At the DFT (LDA) level, Ag2In4AsPTe4 (C222) (remark: doubtful: it includes the strain energy of another functional's geometry) shows an AgIn₂AsTe₂–AgIn₂PTe₂ mixing energy (I4̄m2 endmembers as reference) of -0.038 meV/atom.